| compound | space group | system | theory | remark | result |
|---|---|---|---|---|---|
| orthorhombic YAg₂Al₂ | Fmmm | - | PET-OMat-S (machine-learned potential) | doubtful: it relaxed to a cell whose proportions differ from the given one's by over 8% | V/N 20 Å3/atom |
| orthorhombic AuAg₄Al | Cmmm | neutral Au(Al), 36-atom supercell | r2SCAN | - | density of states N(E) averaged over approximately E_F ± 0.4 eV 0.278 states/eV per atom |
| hexagonal Sc₃Ru₂IrAl₃ | P-62m | - | N12 | - | calculated energy band gap 0.0 eV |
| Pt2Pd7 | P-62m | neutral Pd-on-Pt antisite, 27-atom cell | r²SCAN+SOC | - | density of states N(E) averaged over approximately E_F ± 0.4 eV 1.604 states/eV per atom |
| trigonal TiPt₃Te₈ | P-3m1 | Rh(Pt) (site 1 of 2), 1 out of 12 | rVV10 | - | density of states N(E) averaged over approximately E_F ± 0.4 eV 0.563 states/eV per atom |
| tetragonal In₃PAsSb | P-4m2 | neutral In(As), relative to the pure elements, supercell of 24 atoms | LDA | doubtful: it includes the strain energy of another functional's geometry | formation enthalpy 1.5 eV |
| SrRh2Zn | R-3m | (10-10) surface, 7.6 Å film | r²SCAN+D3(BJ)-ATM | - | work function 3.7 eV |
| InBiO2 | R-3m | (11-20) surface, 8.4 Å film | PBEsol | - | calculated energy band gap 0.0 eV |